Calculated properties

[HSE06 on r2SCAN geometries] low-density amorphous InGaZnO4 (5.24 g/cm³), O atom (bonded to 1 In and 2 Zn; 3.02 Å from the defect) at an O vacancy holding two H (charge +2; as one H on metal and a hydroxyl; the missing O was bonded to 2 Ga and 1 Zn; nearest metals Ga at 1.8 Å, Zn at 2.0 Å, Ga at 2.7 Å, Zn at 3.1 Å and Zn at 3.6 Å) (remark: such values missed their lab check; a learned potential made the glass): C_Q(¹⁷O) = 4.96 MHz